Computed values

According to LDA on r2SCAN+rVV10 geometries, a free-standing (001) film of 6 cation layers cut from monoclinic (P21/c) ZrO2 (2×1 cell, bare, doped with 1 Mg for Zr and 1 O vacancy per 54 Å² cell, dopants in the second cation layer) (remark: not checked against measurements) has a solution energy (taking up rock-salt MgO and giving off monoclinic ZrO2) of 0.982 eV per Mg and a change on doping in the vacuum-level step (face near the dopants minus far face) of -0.11 eV.